First-principles data

Calculations on Cs2Au2Zn2Te3Se (space group Cm) with PBEsol (remark: doubtful) yield an electron effective mass of 0.26 m₀.
With GLLB-SC, we obtain for BeZn3S4 (space group P3m1, trigonal) an electron effective mass of 0.24 m₀.
Calculations on Tl2NbIO6 (space group R3m, rhombohedral) with mBJ (remark: doubtful) yield an electron effective mass of 2.82 m₀.
With r2SCAN, we obtain for KRbNaInF6 (space group F-43m) an electron effective mass of 0.58 m₀.
With optB88-vdW, we obtain for LiNbO3-type MgTiO3 (space group R3c, rhombohedral) (remark: doubtful) an electron effective mass of 1.99 m₀.
With LDA, we obtain for Zn3AsBr3 (space group Pm, monoclinic) an electron effective mass of 0.16 m₀.
Calculations on Ga5N3O3 (space group Pmm2) with r2SCAN+D3(BJ) yield an electron effective mass of 0.24 m₀.
Calculations on Na2AgPO4 (space group I-42m, tetragonal) with v2-sregTM yield an electron effective mass of 0.46 m₀.
Calculations on CdZn5STe4Se (space group Cm, monoclinic) with PBEsol yield an electron effective mass of 0.10 m₀.
With PBEsol, we obtain for ordered YGa0.5Al0.5N2 (space group I-4, tetragonal) (remark: doubtful) an electron effective mass of 0.65 m₀.
Calculations on ordered Ca3Si0.5Ge0.5O (space group Imm2, orthorhombic) with r2SCAN yield an electron effective mass of 0.08 m₀.
Calculations on Nb2O2IBr3 (space group P1) with r2SCAN+D3(BJ)-ATM (remark: doubtful) yield an electron effective mass of 0.92 m₀.
Calculations on Ca4As2BrI (space group R-3m) with PBEsol yield an electron effective mass of 0.42 m₀.
Calculations on Na2HgTe2 (space group I4/mmm, tetragonal) with rMGGAC yield an electron effective mass of 0.32 m₀.
Calculations on RbNaPtH2 (space group R3m) with EV93 yield an electron effective mass of 0.57 m₀.
Calculations on InSbS (space group P2_1/m, monoclinic) with PBEsol yield an electron effective mass of 0.12 m₀.
With BEEF-vdW, we obtain for RbK2P (space group Fm-3m, cubic) an electron effective mass of 0.14 m₀.
Calculations on Cu2In2SeSTe2 (space group C2) with HISS yield an electron effective mass of 0.13 m₀.
Calculations on Ba2ZnO2Cl2 (space group C2/m, monoclinic) with LDA yield an electron effective mass of 0.42 m₀.
With rev-vdW-DF2, we obtain for Cs2Ag2ThS4 (space group C2/m, monoclinic) an electron effective mass of 0.55 m₀.
With r2SCAN, we obtain for ScAgS2 (space group C2, monoclinic) an electron effective mass of 0.75 m₀.
Calculations on Mg3Hg3Se2S4 (space group Cm) with r2SCAN+SOC yield an electron effective mass of 0.16 m₀.
With r2SCAN, we obtain for ScPO4 (space group P21/c) an electron effective mass of 1.49 m₀.
Calculations on MoSnO4 (space group P2_13, cubic) with PBEsol yield an electron effective mass of 4.18 m₀.